Simulation summary

r²SCAN predicts that rock-salt LaO has a first-step mass gain due to Al uptake of 2.5 %. r²SCAN predicts that AuTl₂ (I4/mcm) has a first-step mass gain due to Al uptake of 2.5 %. r²SCAN gives Y₃ZrN₄ (Cmmm) a first-step mass gain due to Al uptake of 7.8 %. r²SCAN gives Mg3Al (Pm-3m) a first-step mass gain due to Al uptake of 27.0 %. r²SCAN gives LaYO₃ (Ibca) a first-step mass gain due to Al uptake of 14.7 %. r²SCAN predicts that YCu₄Al₂ (I4/mmm) has a first-step mass gain due to Al uptake of 2.4 %. r²SCAN predicts that Zr₃SiO₈ (I-42m) has a first-step mass gain due to Al uptake of 16.7 %. r²SCAN gives LaInO (P4/nmm) a first-step mass gain due to Al uptake of 1.7 %.